Computed values

compound  symmetry  system  theory  remark  work function Φ [eV]
Rh2LaP2 (100)  P4/nmm, no. 129  10.4 Å slab  HISS  doubtful  4.01
AgCrTi2 (110)  P4/mmm, no. 123  8.5 Å slab  PBEsol  -  4.29
Ni5Fe (110)  P4/mmm, no. 123  5.2 Å slab  r2SCAN  -  4.87
AlRh2Ta  -  (110) surface slab, thickness of about 10 Å, with substitution of the outermost Al by In  HISS  -  4.60
Au3CuIn2Sn6  P-3m1  (10-10) surface, 7.6 Å film  HSE06  -  4.19
TaPt  P4/mmm  (110) surface, 9.9 Å film  HSE06  -  4.58
Mo4W5Nb (110)  P4/mmm, no. 123  8.9 Å slab  r2SCAN  -  4.73
Ni3Rh2 (001)  Immm, no. 71  12.8 Å slab  r2SCAN  -  4.63
Y5N (11-20)  R-3m, no. 166  6.9 Å slab  WC  -  2.14
Rh5NbZr6 (001)  Immm, no. 71  13.7 Å slab  r2SCAN+SOC  -  4.05
LaBi2Sb2  Cmcm  (010) surface, 13.7 Å film  PBEsol  -  4.09
Sc3Te4 (001)  C2/m, no. 12  12.6 Å slab  r2SCAN  -  4.63
CdSnSeTe  R3m  sheet, 3 layers  r2SCAN+D3(BJ)  doubtful  4.46
BaCu2Al  -  (10-10) film, about 7 Å thick (on the ordered crystal's own axes), with Au for the outermost Cu  r2SCAN  -  3.13
MoGeSi  P4/nmm  (100) surface, 5.1 Å film  LDA  -  4.83
MoZrTi2Te8  -  neutral V_Ti defect in a sheet, 24-site supercell  HSE06  not the ground state; doubtful: this k-mesh is coarse for a metal  5.42